Computed values

Within transition-state theory on HSE06-D3(BJ)//r2SCAN+rVV10, the etch step (*O)2SiF2 + Cl2(g) → (*O)SiClF2 + *OCl (Cl2 breaking the Si-O back bond; once the site has reacted with 1 HF) on amorphous SiO2 with 4.1 F per nm² (at a site where one Si atom starts bonded to F at 1.56, F at 1.57, O at 1.60, O at 1.60 Å, 1.45 nm² cell) (remark: r2SCAN+rVV10 missed its lab check on barriers; a lower path may exist; one patch of a glass that a learned potential made; one site of one small amorphous model; the surface is metastable, as it has a lower form) is found to have a log10 of the rate of crossing the barrier in s⁻¹ (from the gas at 1 Torr, per free site, 25 °C) of -54.8, a log10 of the rate of crossing the barrier in s⁻¹ (from the gas at 1 Torr, per free site, 250 °C) of -30.7, a log10 of the rate of crossing the barrier in s⁻¹ (from the gas at 1 Torr, per free site, 600 °C) of -17.8, a log10 of the rate constant of crossing the barrier in s⁻¹ (from the adsorbed state, 25 °C) of -49.4, a log10 of the rate constant of crossing the barrier in s⁻¹ (from the adsorbed state, 250 °C) of -23.5 and a log10 of the rate constant of crossing the barrier in s⁻¹ (from the adsorbed state, 600 °C) of -9.7. The etch step (*Ge)(*GeF)2GeF + NH3(g) → (*Ge)(*GeF)2Ge(NH2) + HF(g) (NH3 replacing F) on Ge(110) covered by 1 ML F (one per top Ge atom) (1.36 nm² surface cell) was studied in transition-state theory on ωB97M-V//r2SCAN+rVV10 (remark: r2SCAN+rVV10 missed its lab check on barriers; the products lie above the transition state), where its log10 of the rate of crossing the barrier in s⁻¹ (from the gas at 1 Torr, per free site, 250 °C) equals 3.9, its log10 of the rate of crossing the barrier in s⁻¹ (from the gas at 1 Torr, per free site, 600 °C) equals 3.0, its log10 of the rate constant of crossing the barrier in s⁻¹ (from the adsorbed state, 25 °C) equals 2.4, its log10 of the rate constant of crossing the barrier in s⁻¹ (from the adsorbed state, 250 °C) equals 6.4 and its log10 of the rate constant of crossing the barrier in s⁻¹ (from the adsorbed state, 600 °C) equals 8.6. Within transition-state theory on RPBE//r2SCAN+rVV10, the etch step (*Si)(*SiH)SiBr2 + HBr(g) → (*SiH)SiBr3 + *SiH (HBr breaking the Si-Si back bond; once the site has reacted with 1 HBr) on Si(110), with one H on each top Si atom (1.25 nm² cell) (remark: r2SCAN+rVV10 missed its lab check on barriers; a lower path may exist) is found to have a log10 of the rate of crossing the barrier in s⁻¹ (from the gas at 1 Torr, per free site, 25 °C) of -27.7, a log10 of the rate of crossing the barrier in s⁻¹ (from the gas at 1 Torr, per free site, 250 °C) of -14.8 and a log10 of the rate of crossing the barrier in s⁻¹ (from the gas at 1 Torr, per free site, 600 °C) of -7.8.